Calculated properties

formula, symmetry, case, experiment, method, result
Dy3KS4, P6_3/mmc, -, -, r2SCAN, volumetric mass density 5.87 g/cm³; energy above the lowest-energy combination of other phases 10 meV per atom; D(EF) 0.32 per eV per atom
NbAs, Fm-3m, no spin, "NbAs (tetragonal, I41md): density 7.93 g/cm³", r2SCAN, volumetric mass density 7.67 g/cm³; cohesive energy (E_coh) 4.99 eV atom⁻¹; D(EF) 0.863 per eV per atom
WSr3N3, P6_3/m, -, -, r2SCAN, volumetric mass density 5.56 g/cm³; energy above the lowest-energy combination of other phases 39 meV per atom; cohesive energy (E_coh) 4.94 eV atom⁻¹; D(EF) 0.12 per eV per atom
Pt3Ge, C2/m, -, -, r2SCAN, volumetric mass density 17.77 g/cm³; energy above the lowest-energy combination of other phases 3 meV per atom; cohesive energy (E_coh) 5.55 eV atom⁻¹; D(EF) 0.18 per eV per atom
AlZnAg, P3m1, -, -, r2SCAN, volumetric mass density 7.00 g/cm³; energy above the lowest-energy combination of other phases 36 meV per atom; cohesive energy (E_coh) 2.65 eV atom⁻¹; D(EF) 0.29 per eV per atom
Sc5S7, C2/m, -, -, PBEsol, volumetric mass density 3.34 g/cm³; energy above the lowest-energy combination of other phases 37 meV per atom; D(EF) 0.22 per eV per atom
thulium oxyselenide, P-3m1, -, -, r2SCAN, volumetric mass density 9.14 g/cm³; energy above the lowest-energy combination of other phases -82 meV per atom
SmH2, Fm-3m, -, density 6.52 g/cm³, r2SCAN, volumetric mass density 6.53 g/cm³; D(EF) 0.235 per eV per atom
lanthanum(III) tungstate, C2/c, -, density 6570 kg/m³, r2SCAN, volumetric mass density 6.56 g/cm³; energy above the lowest-energy combination of other phases -1 meV per atom; cohesive energy (E_coh) 6.74 eV atom⁻¹
ordered W0.75Mo0.25S2, P-6m2, -, -, r2SCAN+D4, volumetric mass density 6.87 g/cm³; energy above the lowest-energy combination of other phases 0 meV per atom
RuMo17N36, Cm, -, -, r2SCAN, volumetric mass density 7.27 g/cm³; energy above the lowest-energy combination of other phases 88 meV per atom; cohesive energy (E_coh) 5.41 eV atom⁻¹
GaTa3Si, Cmmm, -, -, r2SCAN, volumetric mass density 13.30 g/cm³; energy above the lowest-energy combination of other phases 22 meV per atom; cohesive energy (E_coh) 6.80 eV atom⁻¹; D(EF) 0.29 per eV per atom
Be3SrO4, P-62c, -, -, r2SCAN, volumetric mass density 3.65 g/cm³; energy above the lowest-energy combination of other phases -10 meV per atom; cohesive energy (E_coh) 6.06 eV atom⁻¹
KLiBi2S4, R-3m, -, -, r2SCAN+rVV10, volumetric mass density 5.13 g/cm³; energy above the lowest-energy combination of other phases 6 meV per atom; cohesive energy (E_coh) 3.40 eV atom⁻¹
SnIn2Sc, P4/mmm, -, -, r2SCAN, volumetric mass density 7.02 g/cm³; energy above the lowest-energy combination of other phases 38 meV per atom; cohesive energy (E_coh) 3.37 eV atom⁻¹; D(EF) 0.45 per eV per atom
Mn4ThCaGe4, Cmmm, -, -, r2SCAN, volumetric mass density 6.87 g/cm³; energy above the lowest-energy combination of other phases 26 meV per atom; cohesive energy (E_coh) 4.18 eV atom⁻¹; D(EF) 0.34 per eV per atom
ordered Mg0.25Hg0.75Se, P-43m, -, -, r2SCAN+rVV10, volumetric mass density 6.93 g/cm³; energy above the lowest-energy combination of other phases 37 meV per atom; cohesive energy (E_coh) 2.38 eV atom⁻¹
CeZr11O24, P1, -, -, r2SCAN, volumetric mass density 5.85 g/cm³; energy above the lowest-energy combination of other phases 21 meV per atom; cohesive energy (E_coh) 7.46 eV atom⁻¹
PdMn3, P-4m2, -, -, r2SCAN, volumetric mass density 7.61 g/cm³; energy above the lowest-energy combination of other phases 4 meV per atom; cohesive energy (E_coh) 3.72 eV atom⁻¹; D(EF) 0.59 per eV per atom
Cd5Te4Se, I-4, -, -, r2SCAN+rVV10, volumetric mass density 5.75 g/cm³; energy above the lowest-energy combination of other phases 5 meV per atom; cohesive energy (E_coh) 2.49 eV atom⁻¹
GaTaHfC, P-3m1, -, -, r2SCAN, volumetric mass density 12.11 g/cm³; energy above the lowest-energy combination of other phases 43 meV per atom; cohesive energy (E_coh) 6.90 eV atom⁻¹; D(EF) 0.30 per eV per atom
AuZn4Cd11Te16, I-42m, -, -, r2SCAN+rVV10, volumetric mass density 5.96 g/cm³; energy above the lowest-energy combination of other phases 34 meV per atom; cohesive energy (E_coh) 2.50 eV atom⁻¹; D(EF) 0.23 per eV per atom
In23WSc8, P4/mmm, -, -, r2SCAN, volumetric mass density 7.45 g/cm³; energy above the lowest-energy combination of other phases 54 meV per atom; cohesive energy (E_coh) 3.32 eV atom⁻¹; D(EF) 0.47 per eV per atom
Hf6C5Cl, C2/m, -, -, r2SCAN, volumetric mass density 12.04 g/cm³; cohesive energy (E_coh) 7.50 eV atom⁻¹; D(EF) 0.233 per eV per atom